With one-shot HSE06 on r2SCAN+rVV10 orbitals and geometries, we obtain for an isolated slab with 5 metal-atom layers built from bulk P42/nmc Hf0.5Zr0.5O2 in the (101) orientation (3.6 x 3.6 x 5.2 Å reference cell for hkl, interleaved Hf and Zr planes, top and bottom surfaces each with 6 H2O adsorbed per 45 Å² cell) (remark: not checked against measurements; some molecules are loosely bound and turn easily; sensitive to the arrangement of H) an ionization energy shift with respect to the bare film (referenced to the bulk band edge, average of both faces) of -1.91 eV.
With HSE06 on r2SCAN+rVV10 geometries, we obtain for an isolated slab with 6 metal-atom layers built from bulk P42/nmc HfO2 in the (110) orientation (orientation given for a 3.6 × 3.6 × 5.2 Å bulk cell, each surface carrying 1 adsorbed H2O per 26 Å²) (remark: not checked against measurements; it may have no barrier to the lower form; the bare film was held to its symmetry; sensitive to the arrangement of H; only metastable) an ionization energy shift with respect to the bare film (referenced to the bulk band edge, average of both faces) of -0.99 eV.
With one-shot HSE06 on r2SCAN+rVV10 orbitals and geometries, we obtain for an M-phase (P21/c) ZrO2 (111) film with 5 layers of metal ions and vacuum on both sides (after adsorption of 3 H2O per 49 Å² on each of the two surfaces) (remark: not checked against measurements; sensitive to the arrangement of H) an ionization energy shift with respect to the bare film (referenced to the bulk band edge, average of both faces) of -0.46 eV.